Calculated properties

Task: estimate the DFT (r2SCAN) result for Cd incorporated on the Si sublattice in FeSi-type ruthenium monosilicide (site fraction 1/16).
Answer: substitution energy 3.16 eV

Task: estimate the hybrid DFT (HSE06) result for BaMgAg [I4/mmm].
Answer: density of states within about 0.2 eV of the Fermi level 0.609 states/eV per atom

Q: What does DFT (r2SCAN) give for Sb substituting for S in Mg6SSe5 [C2/m] (1 in 4)?
A: The computed widest gap near the Fermi level is 1.187 eV and the computed gap between filled and empty levels is 0.227 eV.

Task: estimate the hybrid DFT (HSE06) result for a neutral Ge vacancy defect in SnGe₄SiN₈ [No. 82] (28-atom cell, μ_i = μ_i(pure element)).
Answer: defect formation energy 8.27 eV

Q: What does vdW-DF2 give for a neutral O vacancy defect in K₃ReC₄N₄O₂ [No. 2] (28-atom host supercell)?
A: The net spin moment of the cell is 2 μB and the largest spin moment on one atom is 0.877 μB.

Q: What does r2SCAN+rVV10 give for Co incorporated on the Pd sublattice in Pd₂AgZn [No. 225] (site fraction 1/16) (remark: doubtful: the run may have ended in a false, metastable or unconverged electronic or spin state)?
A: The substitution energy is 1.94 eV.

Task: estimate the DFT (PBEsol) result for neutral antisite Sc on the Co sublattice in Sc₅Co₂Te [No. 69] (32-atom host supercell).
Answer: density of states within about 0.4 eV of the Fermi level 1.026 states/eV per atom

Q: What does HSE12s give for the (110) surface of FeNiZn₂ [No. 123] (t_film = 7.4 Å) (remark: doubtful)?
A: The work function is 4.06 eV.

Q: What does PET-OMat-S (machine-learned potential) give for MnNiZn₄Cd₂ [No. 123]?
A: The elastic Debye temperature is 247.6 K.

Q: What does mBJ give for Ag₂CdSnTeS₂Se [No. 8]?
A: The onset of strong absorption (10 per μm) is 2.189 eV, the reflectance at 589 nm is 22.70 %, the refractive index at 589 nm is 2.759, the extinction coefficient at 589 nm is 0.385, the refractive index at 193 nm is 2.082 and the extinction coefficient at 193 nm is 1.853.

Q: What does hybrid DFT (HSE06) give for the (11-20) surface of Ge2SeTe [R3m] (8.2 Å film)?
A: The ionization energy is 5.18 eV.

Q: What does DFT (LDA) give for ZnGeSn₂O₆ [No. 146]?
A: The computed widest gap near the Fermi level is 0.977 eV and the computed gap between filled and empty levels is 0.977 eV.

Task: estimate the DFT (PBEsol) result for Y₂Pd₄GaGe₃ [No. 21].
Answer: density of states within about 0.4 eV of the Fermi level 0.504 states/eV per atom

Task: estimate the WC result for Cd incorporated on the Ga sublattice in Zn₂Ga [No. 139] (site fraction 1/9) (remark: doubtful: it includes the strain energy of another functional's geometry).
Answer: substitution energy 0.31 eV

Q: What does HSE12s give for the (100) surface of Ru₂CuAl₃ [No. 129] (t_film = 6.3 Å)?
A: The work function is 4.85 eV.

Q: What does DFT (PBEsol) give for neutral antisite I on the Mn sublattice in Rb₂MnI₆ [No. 225] (36-atom cell, μ_i = μ_i(pure element))?
A: The defect formation energy is 1.97 eV.

Task: estimate the DFT (LDA) result for the (110) surface of TiCoNiZn [No. 216] (t_film = 8.1 Å).
Answer: density of states within about 0.2 eV of the Fermi level 0.725 states/eV per atom

Task: estimate the DFT (r2SCAN) result for a neutral Nb vacancy (12-fold site) in Nb6FeAs2 [P31m] (27-atom cell).
Answer: density of states within about 0.4 eV of the Fermi level 0.620 states/eV per atom

Q: What does PBEsol+D3(BJ) give for alpha-lithium azide?
A: The computed band gap is 3.86 eV.

Task: estimate the PET-OMat-S (machine-learned potential) result for Ce2Cu2In [P4/mbm].
Answer: volume 22.6 Å³/atom

Q: What does DFT (r2SCAN) give for Fe substituting for Mn in MnSe [I-4m2] (1 in 16)?
A: The net spin moment of the cell is 1 μB and the largest spin moment on one atom is 4.384 μB.

Task: estimate the SCAN+rVV10 result for Se incorporated on the Br sublattice in a sheet of LaBrI₂ (site fraction 1/8).
Answer: ionization energy 6.54 eV

Task: estimate the hybrid DFT (HSE06) result for Cs₂WSBr₅ [No. 107].
Answer: density of states within about 0.4 eV of the Fermi level 0.286 states/eV per atom

Q: What does SevenNet-0 (machine-learned potential) give for the (110) surface of VIr₃In₂ [No. 123] (t_film = 6.2 Å)?
A: The surface energy is 1.30 J/m2.

Q: What does PET-OMAD-S (machine-learned potential) give for WPd₈ [No. 139]?
A: The energy of formation is -0.15 eV/atom.

Q: What does DFT (PBEsol) give for KAuBr₃ [No. 12]?
A: The energy of formation is -0.95 eV/atom.

Q: What does PBEsol+DMFT give for Fe incorporated on the Si sublattice (6-fold site) in Pt₂Si₃ [No. 194] (4.17% Fe-doped)?
A: The largest lasting moment of a d shell in the paramagnet is 2.730 μB and the largest instantaneous moment of a d shell is 2.893 μB.

Q: What does hybrid DFT (HSE06) give for a neutral F vacancy in NaBiF6 [R-3] (32-atom cell, from the pure elements) (remark: doubtful: it includes the strain energy of another functional's geometry)?
A: The defect formation energy is 2.52 eV.

Q: What does hybrid DFT (HSE06) give for Zn₂In₂GaGe [No. 1] (remark: doubtful: the reference from which the result counts may be unsound)?
A: The energy of mixing from ZnInGa and ZnInGe in the C2/m structure is -2.907 meV/atom.

Task: estimate the DFT (PBEsol) result for Ni substituting for Al (site 1 of 2) in SrAl4O7 [C2/c] (1 in 8).
Answer: substitution energy 6.82 eV

Q: What does HISS give for a film with its surfaces parallel to the (112̄0) planes of In₂Ga₂P₃As (approximately 10 Å thick, indexed in the ordered unit cell, with N on the outermost As sites)?
A: The ionization energy is 5.79 eV.

Q: What does DFT (r2SCAN) give for As incorporated on the S sublattice in Be₂SSe [No. 115] (site fraction 1/16)?
A: The net spin moment of the cell is 1 μB and the largest spin moment on one atom is 0.271 μB.